Computed values

Compound	Case	Functional	Remark	Result
amorphous SiOC (9 at.% C, no H, modeled as Si42C10O64)	reaction Si-C + H2S → Si-SH + H-C of one molecule with one Si-C bond, in the product, for one typical 1.88 Å Si–C bond, with the attacked Si bonded to 2 O and 2 C and the leaving C to 4 Si at 87°, 109° and 139° to the bond	r²SCAN+rVV10	the glass is a bond-switching model	distance from the attacked Si to the leaving C 2.89 Å; distance from the attacked Si to the molecule's S 2.23 Å; distance from the molecule's S to the transferred H 2.10 Å; distance from the leaving C to the transferred H 1.09 Å
hydrogenated amorphous silicon-carbon alloy (a-SiC:H) with 42 at.% H (model composition Si40C44H60)	reaction Si-C + HBr → Si-Br + H-C of one molecule with one Si-C bond, at one 1.9 Å bond picked for a low transition state, with the attacked Si bonded to 4 C, and the leaving C to 4 Si at angles of 84°, 104° and 136° to the bond, in the product	r²SCAN+rVV10	the glass is a bond-switching model	distance from the attacked Si to the leaving C 3.06 Å; distance from the attacked Si to the molecule's Br 2.39 Å; distance from the molecule's Br to the transferred H 2.32 Å; distance from the leaving C to the transferred H 1.09 Å